Calculations on HfZr2PbO8 (space group I-42m) (at 7.5 GPa) with r2SCANh yield a calculated energy band gap of 3.5 eV. With HSE, we obtain for Ag1 Sb1 Se1 (space group Pmn2₁) a calculated energy band gap of 0.0 eV. Calculations on Ca2 Mg1 Pd2 (space group Immm) (+1.6% (001) biaxial strain) with HSEsol yield a calculated energy band gap of 0.0 eV. Calculations on Ag2 Pd1 Pt5 (space group Immm) with HISS yield a calculated energy band gap of 0.0 eV.